* 3C-SiC, B-B pair (B_Si–B_C), 3C polytype, charge -1, spin 1/2, about C3v symmetry, nucleus: Si with 4 C at 1.88 to 1.89 Å, 4.79 Å from the atom with the most spin, mean of 3 alike: HSE (remark: the isotropic part lacks core polarization) Si-29 contact hyperfine constant -1.29 MHz, A_dip(²⁹Si) (A∥ = A_iso + 2A_dip) -0.57 MHz
* diamond cubic Si (Fd-3m), Se on Si's site next to Zn on Si's site, charge +1, spin 1/2, about Cs symmetry, nucleus: Si with 4 Si at 2.36 to 2.37 Å, 3.82 Å from the atom with the most spin, mean of 2 alike: PBEsol on HSE06 geometries (remark: probably depends on the cell's size; the isotropic part lacks core polarization) Si-29 contact hyperfine constant -6.23 MHz, A_dip(²⁹Si) (A∥ = A_iso + 2A_dip) -3.27 MHz